{"formula": "TiS2", "sg": "P-3m1", "case": "sheet, 1 layer", "xc": "PBE+D3(BJ)", "remark": "doubtful", "work function [eV]": 5.70}
{"formula": "BaSrZr2O6", "sg": "Cmmm", "xc": "DFT-r2SCAN", "hole mass (harmonic mean over directions) [m_e]": 1.268}